Simulation summary

r2SCAN+rVV10 gives Co(CO)3(NO) adsorbed on amorphous Si3N4 with 4.3 NH2 and 4.3 NH per nm² (1.16 nm² cell) (remark: not checked against measurements; one patch of a glass that a learned potential made; the reference surface relaxed to a lower form; the slab has a lower form) an E_ads of the molecule (negative = bound) of -0.54 eV. optB88-vdW//r2SCAN+rVV10 gives TiCl4 adsorbed on a-HfO2 with a surface OH coverage of 6.7 per nm² (1.19 nm² supercell) (remark: not checked against measurements; includes a surface proton's move; one patch of a glass that a learned potential made; the adsorbed molecule has a nearly broken bond) an E_ads of the molecule (negative = bound) of -1.94 eV. ωB97M-V//r2SCAN+rVV10 gives ethanol adsorbed on amorphous SiO2 with 4.1 OH per nm² (1.45 nm² cell) (remark: not checked against measurements; one patch of a glass that a learned potential made; the slab has a lower form) an E_ads of the molecule (negative = bound) of -0.96 eV. optB88-vdW//r2SCAN+rVV10 predicts that tetrakis(dimethylamido)titanium adsorbed on bare Co(0001) (0.84 nm² cell) (remark: not checked against measurements; crowded by its periodic images) has an E_ads of the molecule (negative = bound) of -1.93 eV. rev-vdW-DF2//r2SCAN+rVV10 gives tetrakis(dimethylamido)titanium adsorbed on a full inhibitor layer of (dimethylamino)trimethylsilane (bound by SiMe3(NMe2) → SiC5H14N* + ½ H2; 1.9 per nm²), less one molecule per cell, on clean Ru(0001) surface (1.57 nm² supercell) (remark: not checked against measurements) an E_ads of the molecule (negative = bound) of -1.33 eV. rev-vdW-DF2//r2SCAN+rVV10 predicts that H2 adsorbed on amorphous Al2O3 slab with a coverage of 7.2 OH nm⁻², holding the Ru(dmbd)(CO)2 fragment left when Ru(dmbd)(CO)3 loses CO (1.11 nm² supercell) (remark: not checked against measurements; one patch of a glass that a learned potential made; the slab has a lower form) has an E_ads of the molecule (negative = bound) of -0.11 eV. optB88-vdW//r2SCAN+rVV10 gives bis(2,4-dimethylpentadienyl)ruthenium adsorbed on bare C54-phase TiSi2(001) (1.57 nm² supercell) (remark: not checked against measurements; crowded by its periodic images; includes a rearrangement of the surface; the adsorbed molecule has a nearly broken bond; the slab has a lower form) an E_ads of the molecule (negative = bound) of -3.57 eV. rev-vdW-DF2//r2SCAN+rVV10 predicts that Si2Cl6 adsorbed on a full inhibitor layer of (dimethylamino)trimethylsilane (bound by SiMe3(NMe2) → SiC5H14N* + ½ H2; 2.0 per nm²), less one molecule per cell, on clean W(110) surface (1.48 nm² supercell) (remark: not checked against measurements; its electronic state is in doubt) has an E_ads of the molecule (negative = bound) of -0.79 eV. optB88-vdW//r2SCAN+rVV10 predicts that dicarbonyl(methylcyclopentadienyl)(nitrosyl)molybdenum adsorbed on a full inhibitor layer of butanethiol (bound by BuSH → C4H9S* + ½ H2; 5.9 per nm²), less one molecule per cell, on clean Mo(110) surface (1.54 nm² supercell) (remark: not checked against measurements; it binds more strongly between the inhibitors) has an E_ads of the molecule (negative = bound) of -0.58 eV. optB88-vdW//r2SCAN+rVV10 gives HfCl4 adsorbed on a full inhibitor layer of trimethoxy(propyl)silane (bound by Si(nPr)(OMe)3 + H* → SiC5H13O2* + CH4O; 1.6 per nm²), less one molecule per cell, on amorphous Ta2O5 with 4.7 OH per nm² (1.27 nm² cell) (remark: not checked against measurements; one patch of a glass that a learned potential made; the slab has a lower form) an E_ads of the molecule (negative = bound) of -1.75 eV. rev-vdW-DF2//r2SCAN+rVV10 gives RuO4 adsorbed on a full inhibitor layer of butylphosphonic acid (bound by BuPO3H2 → PC4H10O3* + ½ H2; 5.6 per nm²), less one molecule per cell, on TiN(100) (clean surface) (1.78 nm² supercell) (remark: not checked against measurements; its electronic state is in doubt; the adsorbed precursor is ionized, so this holds only at about one per cell) an E_ads of the molecule (negative = bound) of -1.06 eV. optB88-vdW//r2SCAN+rVV10 predicts that H2O adsorbed on a full inhibitor layer of trichloro(propyl)silane (bound by Si(nPr)Cl3 → SiC3H7Cl2* + Cl*; 2.0 per nm²) on clean Cu(111) surface (1.48 nm² supercell) (remark: r2SCAN+rVV10 missed its lab check on layers' densities and losses; includes a rearrangement of the surface) has an E_ads of the molecule (negative = bound) of -0.36 eV. optB88-vdW//r2SCAN+rVV10 gives tetrakis(dimethylamido)molybdenum adsorbed on H/Si(100)-(2×1) at one H per dimer atom (1.18 nm² supercell) (remark: not checked against measurements; an electron probably moves on adsorption) an E_ads of the molecule (negative = bound) of -0.93 eV. ωB97M-V//r2SCAN+rVV10 predicts that H2 adsorbed on a full inhibitor layer of acetylacetone (enol) (bound by Hacac + OH* → C5H7O2* + H2O; 3.0 per nm²) on hydroxylated m-ZrO2(-111) with 4.5 × 10¹⁴ bridging OH/cm² (1.33 nm² supercell) (remark: r2SCAN+rVV10 missed its lab check on layers' densities and losses) has an E_ads of the molecule (negative = bound) of -0.10 eV.